Within transition-state theory on HSE06-D3(BJ)//r²SCAN+rVV10, the reaction F* + H* → HF(g) (recombinative desorption) at neighbouring atoms of two dimers in one row (Ge-F and Ge-H) on otherwise H-covered Si(001)-2×1 (2.36 nm² cell) (remark: r2SCAN+rVV10 missed its lab check on barriers; a state with two lone dangling bonds may have a lower, spin-polarized form; the products lie above the transition state) is found to have a lg(k/s⁻¹) at 400 °C of -0.8, a lg(k/s⁻¹) at 600 °C of 2.4, a lg(k/s⁻¹) at 800 °C of 4.4 and a lg(k/s⁻¹) at 1000 °C of 5.8. The reaction N-Hf(NMe2)3* + NH3 + NH3 → N-Hf(NH2)(NMe2)2* + HNMe2 + NH3 (co-reactant's ligand exchange; following N-H* + Hf(NMe2)4 → N-Hf(NMe2)3* + HNMe2; the grafted Hf is bonded to one NH and one NH2 of the surface) on β-Si3N4(0001) substrate with reactive-site densities of 6.0 NH2/nm² and 6.0 NH/nm² (slab model with a 1.50 nm² lateral cell) was studied in transition-state theory on RPBE//r²SCAN+rVV10 (remark: r2SCAN+rVV10 missed its lab check on barriers; the products lie above the transition state), where its common logarithm of the rate constant in s⁻¹ for the adsorbed reactant to cross the barrier at 100 °C equals -1.9, its common logarithm of the rate constant in s⁻¹ for the adsorbed reactant to cross the barrier at 200 °C equals 0.9 and its common logarithm of the rate constant in s⁻¹ for the adsorbed reactant to cross the barrier at 300 °C equals 2.8. The etch step (*Si)2SiF2 + HF(g) + NH3(g) → (*Si)SiF3 + *SiH + NH3(g) (HF breaking the Si-Si back bond, with NH3 as the proton's relay; once the site has reacted with 1 HF) on Si(100)-(2×1), with one H on each dimer atom (1.18 nm² cell) was studied in transition-state theory on RPBE//r²SCAN+rVV10 (remark: r2SCAN+rVV10 missed its lab check on barriers), where its lg(k/s⁻¹) at 25 °C, reactant already adsorbed equals -0.6. Within transition-state theory on RPBE//r²SCAN+rVV10, the etch step (*O)2SiF2 + HF(g) + H2O(g) → (*O)SiF3 + *OH + H2O(g) (HF breaking the Si-O back bond, with H2O as the proton's relay; once the site has reacted with 1 HF) on OH-covered SiO2 (101) surface (α-cristobalite model) with 4.9 (Si-O)3Si-OH groups per nm² (periodic surface cell, 1.63 nm² in area) (remark: r2SCAN+rVV10 missed its lab check on barriers; the products lie above the transition state; the saddle may be that of another motion) is found to have a lg(k/s⁻¹) at 25 °C, reactant already adsorbed of -4.1, a lg(k/s⁻¹) at 250 °C, reactant already adsorbed of 3.1 and a lg(k/s⁻¹) at 600 °C, reactant already adsorbed of 7.0. Within transition-state theory on r²SCAN+rVV10, the reaction OMe* → O* + CH3* (ligand's decomposition on a metal; following MeOH → OMe* + H) on Rh(111) surface, no adsorbates or surface termination groups (slab model with a 0.99 nm² lateral cell) (remark: r2SCAN+rVV10's magnetism here may be an artefact) is found to have a lg(k/s⁻¹) at 100 °C of -5.9, a lg(k/s⁻¹) at 200 °C of -1.9, a lg(k/s⁻¹) at 300 °C of 0.7 and a lg(k/s⁻¹) at 400 °C of 2.6. Within transition-state theory on RPBE//r²SCAN+rVV10, the etch step *Al + *OH + HF(g) + H2O(g) → *Al-F + H2O(g) + H2O(g) (HF turning OH into H2O, with H2O as the proton's relay) on OH-terminated a-Al2O3, 7.2 OH/nm² (periodic surface cell, 1.11 nm² in area) (remark: not checked against measurements; a lower path may exist; one patch of a glass that a learned potential made; the products lie above the transition state; the surface is metastable, as it has a lower form) is found to have a lg(k/s⁻¹) at 25 °C, reactant already adsorbed of 5.8, a lg(k/s⁻¹) at 250 °C, reactant already adsorbed of 8.7 and a lg(k/s⁻¹) at 600 °C, reactant already adsorbed of 10.2. The reaction N2H4 → NHNH2* + H* (dissociative adsorption) on (2×2) oxygen-covered Ru(0001) surface at 1/4 monolayer coverage in hcp sites (slab model with a 1.01 nm² lateral cell) was studied in transition-state theory on r²SCAN+rVV10 (remark: this method missed its lab check on barriers), where its common logarithm of the rate constant in s⁻¹ for the adsorbed reactant to cross the barrier at 100 °C equals 7.4, its common logarithm of the rate constant in s⁻¹ for the adsorbed reactant to cross the barrier at 200 °C equals 8.4, its common logarithm of the rate constant in s⁻¹ for the adsorbed reactant to cross the barrier at 300 °C equals 9.1 and its common logarithm of the rate constant in s⁻¹ for the adsorbed reactant to cross the barrier at 400 °C equals 9.6. The reaction SiCl3CH3(g) → SiCl2CH3* + Cl* (dissociative adsorption) at two neighbouring atoms of a step's edge (bare Si and bare Si) on otherwise H-passivated 4H-SiC(000-1) surface with bilayer-high steps (slab model with a 2.62 nm² lateral cell) was studied in transition-state theory on HSE06-D3(BJ)//r²SCAN+rVV10 (remark: r2SCAN+rVV10 missed its lab check on barriers; a barrierless path may exist; a higher saddle may lie on the way; a spin crossing wasn't calculated; a structure isn't fully relaxed), where its common logarithm of the rate constant in s⁻¹ for the adsorbed reactant to cross the barrier at 1100 °C equals 11.4, its common logarithm of the rate constant in s⁻¹ for the adsorbed reactant to cross the barrier at 1350 °C equals 11.6 and its common logarithm of the rate constant in s⁻¹ for the adsorbed reactant to cross the barrier at 1600 °C equals 11.7. Within transition-state theory on ωB97M-V//r²SCAN+rVV10, the etch step *Hf + *NH2 + HCl(g) + H2O(g) → *Hf-Cl + H2O(g) + NH3(g) (HCl turning NH2 into NH3, with H2O as the proton's relay) on aminated monoclinic HfO2(001), with 3.8 bridging NH2 and 3.8 bridging OH per nm² (1.06 nm² cell) (remark: not checked against measurements; a barrierless path may exist; a lower path may exist; the barrier may be largely the molecule's release from another site; the products lie above the transition state; the surface is metastable, as it has a lower form) is found to have a lg(k/s⁻¹) at 25 °C, reactant already adsorbed of 3.5, a lg(k/s⁻¹) at 250 °C, reactant already adsorbed of 7.3 and a lg(k/s⁻¹) at 600 °C, reactant already adsorbed of 9.3. Within transition-state theory on HSE06-D3(BJ)//r²SCAN+rVV10, the ligand transfer F* + Si(CH3)4 → CH3* + SiF(CH3)3, which hands CH3 to a top Al atom (originally bonded to 5 F) on α-AlF3(11-20) (1.39 nm² cell) (remark: r2SCAN+rVV10 missed its lab check on barriers) is found to have a lg(k/s⁻¹) at 150 °C, reactant already adsorbed of -1.2, a lg(k/s⁻¹) at 250 °C, reactant already adsorbed of 1.4 and a lg(k/s⁻¹) at 350 °C, reactant already adsorbed of 3.2.